With r²SCAN, we obtain for the WIr/AlGaN2(0001) interface an interfacial energy per unit area (γ_int) of 2.46 J/m^2.
With r²SCAN+rVV10, we obtain for trigonal Nd2O2Se(01-11)/orthorhombic Cu2CdSiS4(010) a work of separation W_sep of 0.49 J/m^2, a minimum atom–atom distance between film and substrate of 2.44 Å and an interfacial dipole of -0.31 eV.
Calculations on the Mo(Re) alloy at 600 K with r²SCAN yield a free energy of solute segregation to grain boundaries of -0.340 eV, a segregation energy at the most favorable site of -0.517 eV and a solute misfit volume of -0.929 Å^3.
Calculations on tetragonal ZrS(001)/rhombohedral BaTiF6(10-10) with r²SCAN+rVV10 yield a minimum atom–atom distance between film and substrate of 2.22 Å and an interfacial dipole of -1.11 eV.
With r²SCAN+rVV10 with HSE06 band edges, we obtain for the orthorhombic Cu2GeTe3(010)/cubic Ag3PO4(110) interface (remark: this method failed a lab check: a barrier's change between two metals on one substrate) an n-SBH of 0.72 eV and a p-SBH of 1.04 eV.
With r²SCAN+rVV10 with HSE06 band edges, we obtain for a rhombohedral Ga2O3(10-11)/cubic SrS(100) junction a valence band offset of Ga2O3 with respect to SrS of -1.88 eV and a conduction band offset of Ga2O3 with respect to SrS of -0.66 eV.
Calculations on Y3Tl on amorphous SiO2 with r²SCAN (remark: a learned potential made the glass) yield an EWF of 3.260 eV and an electrode work function (WF) after interface cleavage of 2.968 eV.
With r²SCAN+rVV10 with HSE06 band edges, we obtain for Al(001) bonded to β-NaFeO2-type MgSiN2(100) an n-SBH of 2.59 eV.
Calculations on the ScCu2Ga/CdS(000-1) interface with r²SCAN yield an interfacial energy per unit area (γ_int) of -1.51 J/m^2.
Calculations on the Au3Ru/a-HfO2 interface with r²SCAN (remark: a learned potential made the glass; this method failed a lab check: effective work function on HfO₂) yield an EWF of 4.793 eV.
With r²SCAN+rVV10, we obtain for trigonal CaMg2Sb2(0001)/tetragonal Th2N2Te(103) a work of separation W_sep of 1.08 J/m^2, a minimum atom–atom distance between film and substrate of 2.06 Å and an interfacial dipole of 0.25 eV.
With r²SCAN+rVV10, we obtain for cubic NiSi2(111)/orthorhombic SrCaGe(100) a minimum atom–atom distance between film and substrate of 2.61 Å and an interfacial dipole of 2.52 eV.
Calculations on R-3m Sr3V2O8(0001) on P63/mmc AgCoO2(0001) with r²SCAN+rVV10 yield a work of separation W_sep of 1.43 J/m^2, a minimum atom–atom distance between film and substrate of 2.17 Å and an interfacial dipole of -1.51 eV.
Calculations on a tetragonal CdSnP2(110)/cubic CuI(110) junction with r²SCAN+rVV10 with HSE06 band edges (remark: not checked against measurements) yield a valence band offset of CdSnP2 with respect to CuI of -0.10 eV and a conduction band offset of CdSnP2 with respect to CuI of -1.46 eV.
With r²SCAN+rVV10 with HSE06 band edges, we obtain for the cubic ScAl3(100)/rhombohedral CaCN2(01-12) interface (remark: this method failed a lab check: a barrier's change between two metals on one substrate) an n-SBH of 1.56 eV and a p-SBH of 3.29 eV.
Calculations on GaN covered by a-Zn0.8Si0.2O0.87N0.22 with r²SCAN (remark: a learned potential made the glass) yield an insulator mass density ρ of 4.343 g/cm³ and a high-frequency dielectric constant of the insulator of 3.645.